{"formula": "Al8N4AsP3", "sg": "No. 8", "case": "ε_[010] = +2.25%, uniaxial", "xc": "PET-OMAD-S (machine-learned potential)", "volume [Å³ per atom]": 15}
{"formula": "Al2PbZrO6", "sg": "No. 146", "case": "R3 chemical order, 100% hetero-pairs", "xc": "PBEsol", "volume [Å³ per atom]": 11}